ZrO2 in the antipolar Pbca structure, dual-substituted on the cation sublattice with 6.25% Zn and 6.25% Mo (unstressed, disorder represented by a single Zr28Zn2Mo2O64 quasirandom cell) was studied in DFT-PBEsol (remark: not checked against measurements), where its short lattice constant of the pseudocubic cell equals 5.001 angstrom, its second-longest pseudocubic lattice parameter equals 5.061 angstrom and its longest edge of the pseudocubic cell equals 5.225 angstrom.

Within DFT-HSE06, a nearest-neighbor Al_B–B_N pair in h-BN [P6_3/mmc, hexagonal] (at the measured lattice, charge +3, spin 1/2, about Cs symmetry, nucleus: N with 4 B at 1.54 to 1.57 Å, 1.57 Å from the atom with the most spin) is found to have a p-projected spin magnetization within the atom's PAW sphere of 0.008 electrons.

Interstitial Ni diffusion in zircon-type HfSiO4 (path: the lowest for long-range travel along one line, charge +2) was studied in DFT-r2SCAN (remark: the supercell may bias an open shell's anisotropy; a doubtful electronic state; not checked against measurements), where its migration barrier at a hydrostatic volumetric strain of -1.5% equals 0.846 eV, its migration barrier at a hydrostatic volumetric strain of +1.5% equals 0.745 eV, its migration barrier Em (ε_biaxial = -2%, (001) plane) equals 0.974 eV, its migration barrier Em (ε_biaxial = +2%, (001) plane) equals 0.600 eV, its diffusion barrier for the most favourable orientation under uniaxial [100] loading, strain -1% equals 0.884 eV and its diffusion barrier for the most favourable orientation under uniaxial [100] loading, strain +1% equals 0.795 eV.

Within DD-PBE0 on HSE06 geometries, Ru_Si in 4H-SiC (4H polytype, charge +1, spin 1/2, on the hexagonal site of Si, about C1 symmetry, nucleus: Si with 4 C at 1.88 to 1.90 Å, 3.12 Å from the atom with the most spin) (remark: sensitive to the k-mesh; the isotropic part lacks core polarization) is found to have an isotropic hyperfine constant a(²⁹Si) of -9.39 MHz and an anisotropic ²⁹Si hyperfine constant b (A∥ = a + 2b) of -3.90 MHz.